| Crystal | Case | Theory | Remark | Initial-state Ga 1s binding energy relative to the average for gallium in the defect-free film [eV] | Initial-state Ga 1s core-level shift (CLS) from the same atom's binding energy in the pristine structure [eV] |
|---|---|---|---|---|---|
| amorphous Ga-Zn oxide (Ga:Zn = 5:1) | Ga atom (bonded to 4 O; 3.87 Å from the defect) at an O vacancy (charge 0; the missing O was bonded to 3 Ga; nearest metals Ga at 1.5 Å, Ga at 1.6 Å, Ga at 2.8 Å, Ga at 3.1 Å and Ga at 3.7 Å) | r2SCAN | not checked against measurements; a learned potential made the glass; with the core hole its sign may differ | 0.33 | 0.16 |